Q: What does r2SCAN with HSE06 band edges give for Ge (110) covered by Mg$_2$Y (remark: this method failed its lab check)?
A: The electron barrier is 0.50 eV and the hole barrier is 0.15 eV.

Q: What does r2SCAN with HSE06 band edges give for MgEr on Cd2SeTe(001) (remark: this method failed its lab check; 4f levels left out)?
A: The electron barrier is -0.25 eV and the hole barrier is 1.35 eV.

Q: What does r2SCAN+rVV10 with HSE06 band edges give for Sr(001) on SnO2(100) (rutile structure)?
A: The electron barrier is -0.84 eV.

Task: estimate the r2SCAN+rVV10 with HSE06 band edges result for PdSb$_2$ (100) (Pa$\bar{3}$) on top of LaOCl (001) (P4/nmm) (remark: this method failed a lab check: a barrier's change between two metals on one substrate).
Answer: electron barrier 2.22 eV and hole barrier 3.38 eV

Task: estimate the r2SCAN+rVV10 with HSE06 band edges result for a film of Co (0001) on Si-terminated La$_2$SiO$_5$ (010).
Answer: electron barrier 2.30 eV

Q: What does r2SCAN+rVV10 with HSE06 band edges give for ScGe$_2$ (010) (Cmcm) on top of SrBi$_2$Ta$_2$O$_9$ (100) (Cmc2$_1$) (remark: this method failed a lab check: a barrier's change between two metals on one substrate)?
A: The electron barrier is 0.87 eV and the hole barrier is 2.86 eV.

Q: What does r2SCAN with HSE06 band edges give for 6H-SiC (0001) covered by Pd$_2$As (remark: this method failed its lab check)?
A: The electron barrier is 1.18 eV and the hole barrier is 1.73 eV.

Q: What does r2SCAN+rVV10 with HSE06 band edges give for TiW (110) (Fd$\bar{3}$m) [bcc (110)] on top of SrBi$_2$O$_4$ (100) (C2/m) (remark: this method failed a lab check: a barrier's change between two metals on one substrate)?
A: The electron barrier is 0.10 eV and the hole barrier is 3.43 eV.

Task: estimate the r2SCAN with HSE06 band edges result for YAu on Cd2SeTe(001) (remark: this method failed its lab check).
Answer: electron barrier -0.33 eV and hole barrier 1.43 eV

Q: What does r2SCAN+rVV10 with HSE06 band edges give for WB (001) (I4$_1$/amd) on top of CaMg$_2$As$_2$ (0001) (P$\bar{3}$m1) (remark: this method failed a lab check: a barrier's change between two metals on one substrate)?
A: The electron barrier is 0.53 eV and the hole barrier is 1.31 eV.

Task: estimate the r2SCAN+rVV10 with HSE06 band edges result for LaS (100) (Fm$\bar{3}$m) on top of HfGeO$_4$ (001) (I4$_1$/a) (remark: this method failed a lab check: a barrier's change between two metals on one substrate).
Answer: electron barrier 1.20 eV and hole barrier 5.04 eV

Task: estimate the r2SCAN+rVV10 with HSE06 band edges result for a film of Sb (0001) on diamond-type C (111).
Answer: electron barrier 3.92 eV

Q: What does r2SCAN+rVV10 with HSE06 band edges give for a film of Ir (111) on WO$_3$ ($\bar{1}$01)?
A: The electron barrier is 0.10 eV.

Q: What does r2SCAN+rVV10 with HSE06 band edges give for Pt$_2$Ge$_3$ (001) (Pnma) on top of LaCuO$_2$ (01$\bar{1}$2) (R$\bar{3}$m) (remark: this method failed a lab check: a barrier's change between two metals on one substrate)?
A: The electron barrier is 1.59 eV and the hole barrier is 2.23 eV.

Task: estimate the r2SCAN+rVV10 with HSE06 band edges result for a film of Ni (111) on LaOBr (001).
Answer: electron barrier 1.35 eV

Task: estimate the r2SCAN+rVV10 with HSE06 band edges result for a film of Bi (0001) on polar orthorhombic hafnia-type HfO$_2$ (110).
Answer: electron barrier 3.04 eV

Task: estimate the r2SCAN+rVV10 with HSE06 band edges result for a film of Pt (111) on β-gallia-type Ga$_2$O$_3$ (010).
Answer: electron barrier 1.64 eV
Experimentally, Pt on Ga2O3 (β) has a Schottky barrier for electrons of 1.04 eV (single crystal, (-201) face, 298 K, Pt/Au contact on bulk substrate, ideality factor 1.28, current-voltage).

Q: What does r2SCAN+rVV10 with HSE06 band edges give for a film of Bi (0001) on tetragonal zirconia-type ZrO$_2$ (001)?
A: The electron barrier is 1.31 eV.

Q: What does r2SCAN with HSE06 band edges give for 4H-SiC (0001) covered by Hf$_2$Ni (remark: this method failed its lab check)?
A: The electron barrier is 1.10 eV and the hole barrier is 2.03 eV.

Q: What does r2SCAN with HSE06 band edges give for Ni3Sn4 on InGaP2(001) (remark: this method failed its lab check)?
A: The electron barrier is 0.95 eV and the hole barrier is 0.78 eV.

Q: What does r2SCAN give for Ti-site Pt at the interface of TiSi$_2$(111) (C54 structure) with silicon (001) (1.12×10¹⁴ per cm²) (remark: another sort of site lies lower; an idealized interface; this method failed its lab check)?
A: The electron barrier is 0.49 eV and the hole barrier is 0.29 eV.

Task: estimate the r2SCAN with hybrid band edges result for amorphous P0.8La0.2O2.3 on 4H-SiC (remark: a learned potential made the glass; this method failed a lab check: barrier for electrons).
Answer: electron barrier 4.643 eV

Task: estimate the r2SCAN with HSE06 band edges result for LaS on 4H-SiC(0001) (remark: this method failed its lab check).
Answer: electron barrier 0.85 eV and hole barrier 2.28 eV

Q: What does r2SCAN with HSE06 band edges give for AlN (10$\bar{1}$0) covered by MgAg (remark: this method failed its lab check)?
A: The electron barrier is 2.74 eV and the hole barrier is 2.87 eV.